Simulation summary

W3Zr4MoSi8 (Pm) by DFT-PBEsol => average distance from the Zr site to its 7 nearest neighbors 2.724 Å
HfWZr2Si4 (Pm) by DFT-PBE => average distance from the Zr site to its 7 nearest neighbors 2.742 Å